AgLi2SbBr6 [Fm-3m, #225] by SevenNet-l3i5 (machine-learned potential) -> lowest zone-center optical phonon frequency (negative if imaginary) -173.1 cm^-1
Ta2Zr [I4/mmm, #139], +1.5% uniaxial strain along [001] by PET-MAD-S 1.6 (machine-learned potential) -> lowest zone-center optical phonon frequency (negative if imaginary) 123.7 cm^-1
diantimony trisulfide [C2/m, #12], +3% biaxial strain in the (001) plane by PBE+D3(BJ) -> lowest zone-center optical phonon frequency (negative if imaginary) 32.31 cm^-1
Na2F [P-3m1, #164] by PET-OMat-S (machine-learned potential) -> lowest zone-center optical phonon frequency (negative if imaginary) 111.9 cm^-1
LaHF [F-43m], at 12 GPa by r2SCAN meta-GGA -> lowest zone-center optical phonon frequency (negative if imaginary) 317.2 cm^-1
rutile titanium(IV) oxide, -3% biaxial strain in the (100) plane by PET-MAD-S 1.6 (machine-learned potential) -> lowest zone-center optical phonon frequency (negative if imaginary) 102.3 cm^-1
PdCo4 [Cmcm, #63] by MEAM (force field) -> lowest zone-center optical phonon frequency (negative if imaginary) 127.3 cm^-1
BiAgPd2 [Fm-3m, #225] by DFT (PBE) -> lowest zone-center optical phonon frequency (negative if imaginary) 100.4 cm^-1
MoSTe [R3m], +3% biaxial strain in the (0001) plane, other dimensions held by PET-OMAD-S+D3(BJ) (machine-learned potential) -> lowest zone-center optical phonon frequency (negative if imaginary) 160.9 cm^-1
LiPbAlAs2 [Pmmm] by PBE+D3(BJ) -> lowest zone-center optical phonon frequency (negative if imaginary) 32.10 cm^-1
TeSe [P4/mmm, #123], -0.75% uniaxial strain along [110] by DFT (PBEsol) -> lowest zone-center optical phonon frequency (negative if imaginary) 88.79 cm^-1
Ta2LaNaO6 [P4/mmm, #123] by SevenNet-l3i5 (machine-learned potential) -> lowest zone-center optical phonon frequency (negative if imaginary) 28.00 cm^-1
Cu3Ni2Co [Cm, #8] by PET-OMat-S (machine-learned potential) -> lowest zone-center optical phonon frequency (negative if imaginary) 104.4 cm^-1
tellurium-I, +1.5% biaxial strain in the (0001) plane, other dimensions held by SevenNet-l3i5+D3(BJ) (machine-learned potential) -> lowest zone-center optical phonon frequency (negative if imaginary) 60.97 cm^-1
NiCoTiSi6 [Imm2, #44] by SevenNet-l3i5 (machine-learned potential) -> lowest zone-center optical phonon frequency (negative if imaginary) 114.3 cm^-1
CdAg2Sc [Fm-3m, #225] by r2SCAN meta-GGA -> lowest zone-center optical phonon frequency (negative if imaginary) 95.40 cm^-1
rocksalt hafnium(IV) carbide [Fm-3m, #225], +2% biaxial strain in the (001) plane by RPBE -> lowest zone-center optical phonon frequency (negative if imaginary) 364.9 cm^-1
C15 Fe2Zr by SevenNet-0 (machine-learned potential) -> lowest zone-center optical phonon frequency (negative if imaginary) 136.1 cm^-1
delta′-niobium(III) nitride [P63/mmc, #194], +0.8% uniaxial strain along [0001] by DFT (PBEsol) -> lowest zone-center optical phonon frequency (negative if imaginary) 176.2 cm^-1
ordered Si0.5Ge0.5 [P-3m1, #164], +2.4% biaxial strain in the (0001) plane by PET-OMat-S (machine-learned potential) -> lowest zone-center optical phonon frequency (negative if imaginary) 56.44 cm^-1
SnPbSSe [Pmm2, #25], +3% shear strain between [010] and [100] by DFT (PBE) -> lowest zone-center optical phonon frequency (negative if imaginary) 22.98 cm^-1
NiAs-type manganese monoselenide by DFT (PBE) -> lowest zone-center optical phonon frequency (negative if imaginary) 83.26 cm^-1
Ga5AlP3As3 [Pmm2] by PET-OMat-S (machine-learned potential) -> lowest zone-center optical phonon frequency (negative if imaginary) 56.26 cm^-1
ordered W0.5Mo0.5S0.5Se1.5 [Cm, #8], +5.4% shear strain between [010] and [100] by PBE+D3(BJ) -> lowest zone-center optical phonon frequency (negative if imaginary) 107.2 cm^-1, ε∞ (isotropic average) 13.61, orientationally averaged refractive index in the long-wavelength limit 3.690